First-principles data

Task: estimate the HSE06 on r²SCAN geometries result for an O atom (bonded to 4 Ga at 1.93 to 2.06 Å) in non-crystalline Ga2O3 (defect-free, melt-quenched sample 4) (remark: such values missed their lab check; a learned potential made the glass; the sign means little, as η is near 1).
Answer: oxygen-17 quadrupolar coupling C_Q -1.88 MHz

Task: estimate the HSE06 result for H interstitial in amorphous Ga-Zn-O (Ga:Zn = 1:5) (sample #5 (150 atoms), Fermi level at the CBM, relative to ½H2) (remark: a learned potential made the glass; not checked against measurements; includes a lasting rearrangement of the glass).
Answer: lowest formation energy over all sites for a hydroxyl next to two trapped electrons at charge -1 0.00 eV

Q: What does r²SCAN+rVV10 give for w-AlN:Sc with Sc at 41.7% of cation sites, filling adjacent (0001) cation layers successively (Al28Sc20N48 cell at zero stress, uniform ferroelectric switching through the h-BN-like structure) (remark: this method missed its lab check; real films switch at far lower fields)?
A: The intrinsic E_c from the steepest slope of the path (forward) is 11.4 MV/cm and the intrinsic coercive field from the maximum slope of the switching path, backward is 11.0 MV/cm.

Task: estimate the r2SCAN result for a Ga atom (bonded to 4 O; 3.81 Å from the defect) at interstitial H (charge +1; as a hydroxyl; nearest metals Ga at 2.4 Å, In at 2.7 Å, In at 2.7 Å, Ga at 3.0 Å and Zn at 3.3 Å) in amorphous mixed oxide of indium, gallium and zinc in the atomic proportions 1:3:2 (remark: not checked against measurements; a learned potential made the glass; without the cell's charged background, about 0.2 eV higher per unit of positive charge; with the core hole its sign may differ).
Answer: initial-state contribution to the Ga 1s binding energy shift from the average over Ga atoms in the defect-free film -0.02 eV and initial-state Ga 1s core-level binding energy shift relative to the same atom in the defect-free structure 0.04 eV

Q: What does harmonic transition-state theory on optB88-vdW//rev-vdW-DF2 give for the reaction Ir(EtCp)(chd)* → Ir(cyclo[CH2CHCHCHCHCH])(EtCp)* + H* on Ir(211) (chd: 1,3-cyclohexadiene) (remark: the same calculation in rev-vdW-DF2 missed its lab check on barriers; DFT didn't follow the whole path)?
A: The log10 of the forward rate constant in s⁻¹ at 200 °C is 11.5, the log10 of the forward rate constant in s⁻¹ at 300 °C is 11.8, the log10 of the forward rate constant in s⁻¹ at 400 °C is 11.9, the log10(k_rev/s⁻¹) at 300 °C, per site at unit coverages is 0.5 and the log10 of the reaction probability per incident gas molecule at 300 °C is 0.0.

Q: What does r²SCAN+rVV10 give for a freestanding (110)-oriented rutile SnO2 (P42/mnm) film 4 cation layers thick (without adsorbed species) (remark: not checked against measurements)?
A: The effective CN in cation plane 1, numbered from the surface inward and averaged over both faces is 5.3 and the effective CN in cation plane 2, numbered from the surface inward and averaged over both faces is 6.0.

Q: What does r2SCAN give for Ni vacancy in Ni2Si (space group Pnma) (the 4c Ni site whose nearest neighbor is Si at 2.29 Å)?
A: The relaxation volume in a 192-site supercell is -4.5 Å^3 and the distance from the vacancy to the nearest Si atom is 2.10 Å.

Q: What does HISS give for a Si monovacancy paired with the F interstitial in zinc-blende SiGe (space group F-43m, #216) (chemically ordered alloy, total spin moment of 0 μ_B in the +1 charge state and 1 μ_B in the 0 charge state) (remark: the same atoms are lower as another defect; such values missed their lab check)?
A: The structural relaxation energy of the q = +1 state from the atomic positions of the q = 0 state is 0.10 eV and the structural relaxation energy of the q = 0 state from the atomic positions of the q = +1 state is 0.27 eV.

Task: estimate the r2SCAN result for an O atom (bonded to 1 In and 2 Ga; 2.53 Å from the defect) at an O vacancy holding one H (charge +1; as H on metal; the missing O was bonded to 1 In, 1 Ga and 1 Zn; nearest metals Ga at 2.0 Å, In at 2.1 Å, Zn at 2.7 Å, In at 3.1 Å and Ga at 3.4 Å) in non-crystalline InGaZnO4 formed by cooling at 270 kelvin per picosecond (remark: such values missed their lab check; a learned potential made the glass; the sign means little, as η is near 1).
Answer: oxygen-17 quadrupolar coupling C_Q 5.32 MHz and EFG tensor asymmetry 0.97

Task: estimate the RPBE//r²SCAN+rVV10 result for the etch step (*N)2(*NH)SiCl + H2O(g) → (*N)2(*NH)Si(OH) + HCl(g) (H2O replacing Cl) on β-Si3N4(0001) with 6.0 Cl and 6.0 NH per nm² (1.50 nm² cell) (remark: not checked against measurements).
Answer: ΔE_ads prior to reaction (< 0 when bound) 0.05 eV, relative energy of the separated products (separated reactants = 0) -0.25 eV, energy of reaction from infinitely separated reactants to surface-bound products prior to desorption -0.25 eV and desorption energy of the gas-phase product 0.00 eV

Task: estimate the r²SCAN-D4/SMD//B3LYP-D4 with no outer waters result for ligand substitution in aqueous medium ([TaO(OH)3(H2O)2] + C5H8O2 ⇄ [Ta(C5H7O2)(OH)4] + 2 H2O) (ligand, in any protonation state: acetylacetonate) (remark: not checked against measurements, and ωB97M-V/SMD's mean absolute error on binding constants is 8.1 log units).
Answer: log_10 K (25 °C) 10.5

Q: What does r²SCAN+rVV10 give for one Ga atom on a perfect hexagonal SiO2 bilayer sheet without a substrate (remark: this method missed its lab check)?
A: The maximum binding energy over all sites, relative to the free atom (positive = bound) is 0.23 eV, the transition-state energy for penetration relative to the free atom is 0.52 eV, the energy at the most stable site relative to bulk Ga is 2.80 eV and the energy relative to bulk Ga at the transition state for passing through is 3.55 eV.

Q: What does r²SCAN+rVV10 give for the reaction NH3(g) → NH2* + H* (dissociative adsorption) at facing atoms of two dimer rows (bare Si and bare Si) on clean Si(001)-(2×1) surface (simulation box cross-sectional area: 2.36 nm2) (remark: not checked against measurements)?
A: The ΔE_ads of the pre-reaction complex (negative when bound) is -1.67 eV.

Task: estimate the HSE06 + Boltzmann transport with a constant mean free path result for D022 vanadium trialuminide (r2SCAN-relaxed structure) (remark: the same calculation in r2SCAN missed its lab check; its Fermi surface is small, so slight doping could change this greatly; the mean Hall coefficient's sign depends on the scattering that is assumed).
Answer: ordinary Hall effect (OHE) coefficient in a weak a-axis magnetic field at 295 K (negative for electrons) -33.4 ×10⁻¹⁰ m³/C, low-field ordinary Hall coefficient R_H at 295 K for B ∥ c 84.2 ×10⁻¹⁰ m³/C and ordinary Hall effect (OHE) coefficient averaged over orientations at 295 K (weak field, negative for electrons) 5.83 ×10⁻¹⁰ m³/C

Task: estimate the HSE06 on r²SCAN geometries result for an O atom (bonded to 1 In, 1 Ga and 2 Zn; 3.30 Å from the defect) at an O vacancy holding one H (charge -1; as H on metal; the missing O was bonded to 1 Ga and 3 Zn; nearest metals Ga at 1.7 Å, Zn at 2.0 Å, Zn at 2.7 Å, Zn at 3.1 Å and Zn at 3.2 Å) in amorphous mixed oxide of indium, gallium and zinc in the atomic proportions 1:3:6 (remark: such values missed their lab check; a learned potential made the glass; it may ionize in a larger cell; metals trap two of the electrons, and in HSE06 such forms are almost never as stable as charge +1).
Answer: oxygen-17 quadrupolar coupling C_Q -3.28 MHz

Q: What does r²SCAN+rVV10 + transition-state theory with a kT/h prefactor give for a regular Hf-O bond near the interface of monoclinic HfO2(001) on amorphous SiO2 (0.3 Å into the monoclinic HfO2 from interface 1, total charge 0, reaction: Hf-O + H2O → Hf-OH + H-O) (remark: one path at one site in one model; not checked against measurements)?
A: The log10 of the forward rate constant (s⁻¹) from the ZPE-corrected barrier at 125 °C is -4.0, the log10 of the forward rate constant (s⁻¹) from the ZPE-corrected barrier at 400 °C is 3.2, the log10 of the reverse-reaction rate per second with zero-point vibrational energy correction, 125 °C is 3.6 and the log10 of the reverse-reaction rate per second with zero-point vibrational energy correction, 400 °C is 7.7.

Task: estimate the PBE0-D3(BJ)/SMD//B3LYP-D4 result for the aqueous cleavage of the Si-N bond of Si(NHSiH3)3-NH2 (a cluster model of silicon nitride) by water (helped by ethylenediamine) (3 further explicit waters, etchant at 1 mol/L, an alternative to the lowest path found, associative path) (remark: this method missed its lab check; ωB97M-V's Si-N barriers are far below those from measured etch rates).
Answer: overall free-energy barrier ΔG‡ (25 °C, largest climb from the reactants or any earlier minimum) 69.6 kJ mol⁻¹

Q: What does HSE06 ΔSCF on r²SCAN geometries give for Ga on In's site next to a vacancy of O in bixbyite In2O3 (space group Ia-3) (charge +2, on the In site with 6 O at 2.13 to 2.23 Å, atom: O with 1 Ga at 1.96 Å and 3 In at 2.14 to 2.41 Å, 2.0 Å from the defect) (remark: such values missed their lab check)?
A: The O 1s core-electron binding energy shift (ΔCEBE) relative to the pristine lattice is 1.09 eV.

Task: estimate the ωB97M-V//ωB97X-D3(BJ) result for gaseous SbHF (name: fluorohydridoantimony) (remark: not checked against measurements).
Answer: ionization energy without geometry relaxation 8.71 eV, adiabatic ionization energy (AIE) 8.67 eV, vertical electron affinity 1.29 eV, adiabatic electron affinity 1.39 eV and VDE of the anion 1.44 eV

Task: estimate the HSE06 on r²SCAN+rVV10 geometries result for zincblende GaN with 58.3% Sc cation substitution (0 GPa, Sc28Ga20N48 quasirandom supercell, single configuration) (remark: not checked against measurements).
Answer: VBM position with the wurtzite VBM as zero, anion-aligned -0.69 eV and conduction band minimum relative to that of the wurtzite phase, anion-aligned -0.32 eV

Task: estimate the rev-vdW-DF2 with HSE06 band edges result for C at the Al position in indium aluminum arsenide In3AlAs4 (space group P-43m, #215) (ordered alloy, chemical potentials referenced to the elemental phases) (remark: not checked against measurements).
Answer: midgap formation energy 4.57 eV and favored charge state for the Fermi level at the gap center 1 e

Task: estimate the transition-state theory on rev-vdW-DF2//r²SCAN+rVV10 result for ZrCl4 adsorbed on a full inhibitor layer of butanethiol (bound by BuSH → C4H9S* + ½ H2; 5.6 per nm²) on pristine TiN(100) (A = 1.78 nm², P = 10 Pa) (remark: not checked against measurements; the reference layer relaxed to a lower form; with estimated vibrations).
Answer: log10(θ) at adsorption-desorption equilibrium for the intact molecule, 250 °C, reactions ignored -10.5

Q: What does transition-state theory on ωB97M-V//r²SCAN+rVV10 give for bis(tert-butylimido)bis(dimethylamido)molybdenum adsorbed on a full inhibitor layer of butylphosphonic acid (bound by BuPO3H2 + OH* → PC4H10O3* + H2O; 3.4 per nm²), less one molecule per cell, on amorphous SiO2 with 4.1 OH/nm² (A = 1.45 nm², P = 10 Pa) (remark: not checked against measurements; one patch of a glass that a learned potential made; the slab has a lower form; with estimated vibrations)?
A: The log10(θ) at adsorption-desorption equilibrium for the intact molecule, 250 °C, reactions ignored is -5.0.

Task: estimate the HSE06 on r²SCAN geometries result for an O atom (bonded to 3 In and 1 Ga; 3.97 Å from the defect) at interstitial H (charge +1; as a hydroxyl; nearest metals In at 2.5 Å, In at 2.7 Å, In at 2.7 Å, In at 2.9 Å and In at 3.0 Å) in amorphous In-Ga oxide (In:Ga = 3:1) (remark: such values missed their lab check; a learned potential made the glass; includes a lasting rearrangement of the glass).
Answer: oxygen-17 quadrupolar coupling C_Q 2.33 MHz